Calculated properties

F interstitial in amorphous InGaZnO4 (cooling rate 3 K/ps), at a site where it rests at charge -1 as a fluoride ion, with F bonded to Ga at 1.93 Å, Zn at 2.12 Å, Zn at 2.23 Å, Fermi level at the conduction band minimum, against ½F2; r²SCAN (remark: a learned potential made the glass; not checked against measurements; one site in one model); formation energy of the defect in the -1 charge state: -2.87 eV
electron capture by gaseous Zr(SH)2 with loss of SH and rearrangement of the resulting Zr(SH)⁻ ion; ωB97M-V//ωB97X-D3(BJ) (remark: not checked against measurements; a ground state's spin is unsure; spin-contaminated); 0 K thermochemical limit for the reaction: 1.43 eV
adsorbate-free CoSi2(111) cut to expose an intact Si-Co-Si sandwich layer, Al atom (bonded to 3 C, and to Si and Co of the surface) of intact adsorbed AlMe3, coverage 0.91 per nm²; PBEsol ΔSCF on r²SCAN+rVV10 geometries (remark: its lab check passed, but had no case like this; its calibration, in a metal, may not carry over; at best metastable, as a reacted form is lower); aluminum 2p3/2 electron binding energy below the Fermi level after calibration against a single experimental peak: 72.54 eV
unsupported 5-cation-layer ZrO2 (101) slab cleaved from the tetragonal P42/nmc phase, indexed on a 3.6 × 3.6 × 5.2 Å cell, with 3 H2O taken up on each face per 45 Å² cell; r²SCAN+rVV10 (remark: not checked against measurements; sensitive to the arrangement of H; the k-mesh can miss a band edge); electron affinity measured from the bulk EC to the mean of the two surface vacuum levels: 1.90 eV
single Cd atom on freestanding graphene containing a 21.8° tilt grain boundary composed of 5-7 rings; HSE06+rVV10 on r²SCAN+rVV10 geometries (remark: not checked against measurements); out-of-plane migration barrier through the layer from the landing site: 10.29 eV
bare Au(111), ordered monolayer of the phosphonic acid C18H39O3P (R-PO(OH)2 → RPO3H* + ½ H2, R = octadecyl), 3.92 molecules per nm², 2 per cell; BEEF-vdW on rev-vdW-DF2 geometries (remark: not checked against measurements; without the herringbone reconstruction); average reaction energy per adsorbate (uncoated surface and gas as reference, negative = favourable): -1.10 eV; work function Φ of the uncoated substrate: 5.39 eV
Ir(EtCp)(cod) adsorbed on Al/Ir-terminated IrAl(110) precovered with 4.5 Al per nm², 1.79 nm² cell, cod: 1,5-cyclooctadiene; rev-vdW-DF2; shortest adsorbate-to-substrate Ir–Al bond distance: 2.45 Å; shortest adsorbate-to-substrate C–Al bond distance: 2.01 Å; length of the longest C-C bond within the adsorbed species: 1.54 Å; longest Ir-C bond length in the adsorbate: 2.34 Å
B2CI5La4 (space group C2/m, No. 12), r2SCAN structure, axes b < c < a; r²SCAN with spin–orbit coupling + Boltzmann transport with a constant relaxation time (remark: the same calculation in r2SCAN missed its lab check on Hall coefficients for a constant mean free path; without dispersion, so weakly bound layers or chains may lie too far apart; a component's sign depends on the scattering that is assumed; so anisotropic that a polycrystal's value can lie far from the mean; numerically unsure, as it hardly conducts in one direction); ordinary ⟨RH⟩ (295 K, B → 0, orientation average): -379 ×10⁻¹⁰ m³/C
Pca2₁ ZrO2 with 12.5% Al on cation sites and 6.25% F on anion sites, stress-free, one quasi-random Zr28Al4O60F4 cell, uniform polarization reversal through the tetragonal structure; LDA (remark: not checked against measurements; the polar phase is strongly distorted; a more distorted form of the stress-free polar phase is lower); polarization switching barrier: 31.1 meV per formula unit; total energy change on polarization reversal with the dopant configuration frozen: 27.8 meV per formula unit; Ps along c (ΔP/2): 35.7 μC/cm²
bare Mo(110), ordered monolayer of the carboxylic acid C5H10O2 (R-COOH → RCOO* + ½ H2, R = butyl), 3.58 molecules per nm², 1 per cell; r²SCAN+rVV10 on rev-vdW-DF2 geometries (remark: this kind of calculation missed its lab check; such changes were mostly too negative; a carboxylate has bent over, and binds through its carbon too); ΔWF upon coating: -1.00 eV
non-crystalline In–Ga–Zn oxide with [In]:[Ga]:[Zn] = 5:1:6, Ga atom (bonded to 5 O; 3.75 Å from the defect) at an O vacancy (charge +2; the missing O was bonded to 3 In and 1 Zn; nearest metals In at 2.4 Å, In at 2.5 Å, Zn at 2.7 Å, In at 2.9 Å and Zn at 3.1 Å); LAK on r²SCAN geometries (remark: such values missed their lab check; a learned potential made the glass); NQCC C_Q for Ga-71: -5.9 MHz
two-atom system of uncharged Ti and Se in free space, lowest electronic state found; scalar-relativistic r²SCAN; ε_HOMO(R = 2 Å): -4.58 eV